DFT results

Q: What does HSE03 give for a sheet of tin bismuth telluride SnBi₂Te₄?
A: The electron affinity is 4.28 eV.

Q: What does r2SCAN give for the calcium cobalt oxide CaCo₂O₄ [Cmcm, No. 63]?
A: The energy relative to the Pnma structure is 118.9 meV/atom.